Calculated properties

| Compound | Symmetry | Case | Method | Remark | Result |
|---|---|---|---|---|---|
| Cu<sub>5</sub>Ni | P-3m1 | (10-10) slab, 4.3 Å thick film | HISS | doubtful: it includes the strain energy of another functional's geometry | surface energy 1.47 J/m² |
| LaO2 | P-1 | (010) surface, 12.7 Å film | GGA-PBEsol | - | work function 3.65 eV |
| InSc<sub>2</sub>S | R3m | - | r2SCAN+SOC | - | volume 21.0 Å³ per atom |
| Ge<sub>2</sub>Si | P1 | C incorporated on the Ge sublattice (C<sub>Ge</sub>) (site 2 of 8), on 1 of 16 sublattice sites | PET-OMAD-S (machine-learned potential) | - | substitution energy 1.64 eV |
| Ti<sub>4</sub>EuBa<sub>3</sub>O<sub>10</sub> | I4/mmm | - | GGA-PBEsol | - | formation energy -2.98 eV per atom |
| LuY<sub>3</sub>S<sub>4</sub>Te<sub>2</sub> | C2 | - | r²SCAN | - | bulk modulus 51 GPa |
| CoCu | P4/nmm | - | GGA-PBEsol | - | elastic constant C13 165.8 GPa; elastic constant C33 245.6 GPa; elastic constant C44 120.5 GPa; largest spin moment on one atom 1.606 μB; Poisson's ratio (Hill average) 0.315; longitudinal speed of sound in a polycrystal 5.650 km/s |
| Sn<sub>3</sub>Au<sub>5</sub>In<sub>6</sub>Ag | P1 | neutral antisite Sn on the Au sublattice (Sn<sub>Au</sub>) (next to 1 Ag, 6 In and 1 Sn), 30-atom supercell, referenced to the pure elements | MS-PBEl | doubtful: it includes the strain energy of another functional's geometry | formation energy 1.07 eV |
| BeNaP | P6<sub>3</sub>/mmc | (11-20) slab, 9.2 Å thick film | SOGGA | - | ionization energy 4.68 eV |
| CaLaCuTe3 | Cmcm | neutral Cu interstitial, 36-atom cell, from the pure elements | GGA-PBEsol | - | formation energy 0.97 eV |
| CuAg<sub>6</sub> | R-3 | (11-20) slab, 7.5 Å thick film | GGA-PBEsol | - | work function 4.18 eV |
| IrPtBaGe<sub>2</sub> | I-4m2 | neutral antisite Pt on the Ir sublattice (Pt<sub>Ir</sub>), 25-atom supercell, referenced to the pure elements | r²SCAN | doubtful: it includes the strain energy of another functional's geometry | formation energy 0.01 eV |